Computed values

1. zinc-blende GaP [F-43m], N on P's site next to interstitial H, charge +1, C3v symmetry, local vibrational mode: the highest of 4, mainly a stretch of N-H: r²SCAN proportion of the vibrational mode's kinetic energy localised on the hydrogen of the defect 0.94, proportion of the vibrational mode's kinetic energy localised on the nitrogen of the defect 0.06, angle between ⟨111⟩ and the displacement of the defect H atom 0 deg
2. alpha-Al2O3 [R-3c], Re on Al's site, net spin 2 μB at charge +2 and 3 μB at charge +1: DD-r2SCAN + one-dimensional multiphonon theory with HSE06 coupling (remark: depends on where the coupling is taken; such values missed their lab check badly, and real capture can be far faster) hole capture cross-section σp at 300 K via direct multiphonon emission, defect charge q = +1 before capture 1.2e-22 cm²
3. SnO2 [P42/mnm], rutile-type structure, in tension along [100], other stresses relaxed: r²SCAN (remark: past the first instability in r2SCAN) true tensile stress at 25% strain 26.4 GPa, true tensile stress at 27.5% strain 26.7 GPa, true tensile stress at 30% strain 26.6 GPa, true tensile stress at 32.5% strain 26.3 GPa, true tensile stress at 35% strain 25.4 GPa
4. oxygen interstitial close to the amorphous HfO2/amorphous InGaZnO4 interface, 0.7 Å into the amorphous InGaZnO4 from interface 1, bonded to 1 In + 1 O at charge +1, bonded to 1 Ga + 1 In + 1 Zn at charge -2: HISS (remark: one site in one model; shallow levels aren't counted; includes a wider rearrangement of the stack; the defect moves or rebonds away from this site; its depth differs with its charge) stable charge state at the VBM of amorphous InGaZnO4 1 e, equilibrium charge state at EF = EC in a-InGaZnO4 -2 e
5. SiC [P63mc], silicon recoil atom, 4H polytype, on one of the polytype's inequivalent sites, bonded to 4 C, 192-atom cell at 0 K, kicked along [1 -0.61 -0.39 0.7], 33° from pointing at a bonded neighbour, on a line that passes 0.7 Å from the Si atom 3.0 Å ahead, one trajectory after a recoil of 81 eV: r2SCAN molecular dynamics distance of the primary knock-on atom (PKA) from its initial position at 36.33 fs 3.10 Å, distance of the primary knock-on atom (PKA) from its initial position at 55.3 fs 3.00 Å, distance of the primary knock-on atom (PKA) from its initial position at 81.65 fs 2.81 Å, distance of the primary knock-on atom (PKA) from its initial position at 123.23 fs 2.64 Å, distance of the primary knock-on atom (PKA) from its initial position at 183.44 fs 0.72 Å, distance of the primary knock-on atom (PKA) from its initial position at 276.44 fs 0.45 Å
6. amorphous InGaO_x (In/Ga = 2/1), H atom (neighbours Ga at 1.90 Å (which has 4 O), In at 1.95 Å (4 O), In at 2.43 Å (5 O); nearest O at 2.47 and 2.51 Å) at an O vacancy holding one H (charge +1; as H on metal; the missing O was bonded to 2 In and 1 Ga; nearest metals Ga at 2.0 Å, In at 2.1 Å, In at 2.2 Å, In at 3.4 Å and In at 3.6 Å): HSE06 on r2SCAN geometries (remark: such values missed their lab check, which had only other elements; a learned potential made the glass; includes a lasting rearrangement of the glass) NQCC C_Q for ²H 0.030 MHz, quadrupolar asymmetry 0.85
7. OH-terminated α-cristobalite SiO2(101) with 4.9 single Si-OH groups per nm², band of the O-H stretch of OH bonded to Al and Hf (one mode per cell) at the reacting site after the step Hf-O-H* + AlMe3 → Hf-O-AlMe2* + CH4 (earlier: HfCl4 binds at O-H and loses Cl as HCl, then H2O replaces the grafted group's Cl with OH, releasing HCl (three times)), 1.6 nm² cell: r2SCAN+rVV10 (remark: the product may have lower forms) avg. bond length (stretching bonds) 0.958 Å, Cartesian IFC between the bonded atoms in the bond direction 51.0 eV/Å²
8. InAl7N8 [Cm], Ba on In's site, an ordered alloy, with the pure elements as reservoirs: r2SCAN with HSE06 band edges (remark: not converged with the cell's size; not checked against measurements) defect formation energy at mid-gap 3.99 eV, preferred defect charge q with the electron chemical potential at mid-gap -1 e
9. magnesium- and silicon-codoped wurtzite AlN, with 16.7% and 16.7% of cation sites occupied, respectively, (0001) film at -2% biaxial strain, one quasi-random Al32Mg8Si8N48 cell, uniform polarization reversal through the layered hexagonal structure: r²SCAN (remark: the same calculation in r2SCAN+rVV10 missed its lab check; real films switch at far lower fields) theoretical intrinsic coercivity from the steepest slope of the polarization-reversal path, forward 47.2 MV/cm, theoretical intrinsic coercivity from the steepest slope of the polarization-reversal path, backward 48.6 MV/cm
10. outward transport of hydrogen atoms at the Al3Ti (110) facet terminated by aluminum, the most weakly bound atom of an adsorbed layer of 10.0 H atoms/nm² (7 per cell), with the others left on the surface, from its most stable site 2.15 to 5 Å deep to that up to 2.15 Å deep: r2SCAN+rVV10 on rescaled rev-vdW-DF2 geometries (remark: not checked against measurements) Ea (overall, without ZPE) 1.07 eV
11. Ge(100)-(2×1), with one H on each dimer atom, band of the umbrella of CH3 bonded to C (mixed with the wag of CH2 bonded to C and N; one mode per cell) at the reacting site after the step Ge-H* + Hf(NEtMe)4 → Ge-NEtMe* + HfH(NEtMe)3, 1.3 nm² cell: r2SCAN+rVV10 (remark: the product may have lower forms) harmonic frequency 1385 1/cm
12. W on Hf's site near the interface of monoclinic HfO2(001) on amorphous SiO2, 1.1 Å into the monoclinic HfO2 from interface 2, at a site bonded to 7 O: HISS (remark: one site in one model; a metastable level in HSE06; includes a wider rearrangement of the stack; the same calculation in HSE06 missed its lab check) thermodynamic transition level ε(0/-2) referenced to the valence band maximum of monoclinic HfO2 6.05 eV
13. amorphous GaZnO_x (Ga/Zn = 5/1), Ga atom (with a share of the trapped electrons; neighbours O at 1.87, 1.88 and 1.91 Å; nearest metal Ga at 2.43 Å; 2.99 Å from the defect) at interstitial H (charge -1; as a hydroxyl; nearest metals Ga at 2.4 Å, Ga at 2.5 Å, Ga at 2.8 Å, Ga at 3.0 Å and Ga at 3.2 Å): HSE06 on r2SCAN geometries (remark: such values missed their lab check; a learned potential made the glass; metals trap two of the electrons; includes a lasting rearrangement of the glass) NQCC C_Q for Ga-71 -21.8 MHz, quadrupolar asymmetry 0.62
14. amorphous In-Ga-Zn-O (In:Ga:Zn = 4:1:1), Ga atom (bonded to 5 O; 3.59 Å from the defect) at an O vacancy with one H 3.6 Å away (charge -1; as H on metal; the missing O was bonded to 2 In, 1 Ga and 1 Zn; the metals nearest to the vacant site are Zn at 1.8 Å, In at 1.8 Å, Zn at 2.5 Å, In at 2.7 Å and In at 3.5 Å): r²SCAN (remark: not checked against measurements; a learned potential made the glass; it may ionize in a larger cell; metals trap two of the electrons, and in HSE06 such forms are almost never as stable as charge +1; without the cell's charged background, about 0.2 eV higher per unit of positive charge; with the core hole its sign may differ) initial-state Ga 1s binding energy relative to the average for gallium in the defect-free film 0.01 eV, Ga 1s binding energy shift without final-state effects, relative to the same atom in the absence of the defect 0.06 eV
15. H2 adsorbed on Mo(321) precovered with 10.8 O per nm², 1.11 nm² cell: r2SCAN+rVV10//rev-vdW-DF2 (remark: the same calculation in rev-vdW-DF2 missed its lab check on clean surfaces) E_ads (negative if bound) -0.57 eV
16. SiH3CH3_ad → CH3_ad + SiH3_ad on I-precovered Mo3Si(110) (Si-term., 5.9 I_ad/nm²), 1.35 nm² cell: RPBE//rev-vdW-DF2 (remark: the layer rearranges into a higher form than its reference, and a lower one may exist) transition-state energy relative to the gas-phase reactant 2.59 eV
17. AlH3(N(CH3)3) adsorbed on Al-terminated RuAl(100) precovered with 1.9 dmbd per nm², 1.61 nm² cell, dmbd: 2,3-dimethylbutadiene: optB88-vdW//rev-vdW-DF2 (remark: the same calculation in rev-vdW-DF2 missed its lab check on clean surfaces; the clean surface's cell may differ in width) adsorption energy relative to that on the clean surface (positive = destabilized) -0.05 eV
18. the reaction AlCpI* → Al(Cp)* + I* on Al-terminated NiAl(100): rev-vdW-DF2 (remark: this method missed its lab check; an adsorbate's ring lies on the surface, and has nearly left its metal) Ea from the adsorbed reactant 0.15 eV
19. amorphous InGaZnO4 with 6.9 OH per nm², band of the bend of OH bonded to In and Zn (the higher in wavenumber of 2 such; one mode per cell) at the reacting site after the step O-H* + O-SiH2(NEt2)* → (O)2SiH2* + HNEt2 (earlier: SiH2(NEt2)2 binds at O-H and loses NEt2 as HNEt2), 1.2 nm² cell: rev-vdW-DF2 (remark: such values missed their lab check in r2SCAN+rVV10; one small patch, and a learned potential made the glass; the product may have lower forms) harmonic frequency 857 1/cm
20. amorphous GaZnO_x (Ga/Zn = 1/5), O atom (bonded to 4 Zn; 3.57 Å from the defect) at an O vacancy (charge +2; the missing O was bonded to 2 Ga and 1 Zn; nearest metals Ga at 1.9 Å, Zn at 2.2 Å, Zn at 3.3 Å, Zn at 3.5 Å and Zn at 3.5 Å): HSE06 on r2SCAN geometries (remark: such values missed their lab check; a learned potential made the glass; includes a lasting rearrangement of the glass) electric quadrupole coupling constant C_Q of the O-17 nucleus 5.18 MHz
21. F_O defect in a-In-Ga-Zn-O with a cation ratio of In:Ga:Zn = 1:1:2, mean over 4 sites with 2 Ga + 1 Zn around the replaced O: HSE06 (remark: a learned potential made the glass; not checked against measurements) Fermi level, counted upwards from the conduction band minimum, at which the ion takes two electrons and parts into a neutral O vacancy and a distant ion (charge +1) 0.41 eV
22. MgZnSe2 [P-4m2], silicon interstitial defect, an ordered alloy: DD-RSH-CAM (remark: a lower state may be missing; the guest may have taken a host atom's site; this method missed its lab check) (2+/4+) transition level above the valence band 1.23 eV, (2+/4+) transition level below the conduction band 2.52 eV
23. otherwise hydrogen-covered silicon (111) face, band of the antisymmetric Si-H stretch of SiH3 bonded to Si (one mode per cell) at the reacting site after the step Si2H6(g) → Si2H5* + H* (at two neighbouring top atoms (bare Si and bare Si)), 1.2 nm² cell: PBEsol (remark: not checked against measurements; the product may have lower forms) infrared intensity per cell for polarization perpendicular to the surface 0.1 km/mol
24. amorphous In-Ga-Zn-O (In:Ga:Zn = 5:1:6), O atom (bonded to 1 In and 3 Zn; 3.25 Å from the defect) at interstitial H (charge +1; as a hydroxyl; nearest metals In at 2.4 Å, Zn at 2.5 Å, In at 2.6 Å, In at 2.7 Å and In at 3.0 Å): LAK on r2SCAN geometries (remark: such values missed their lab check; a learned potential made the glass) electric quadrupole coupling constant C_Q of the O-17 nucleus 2.23 MHz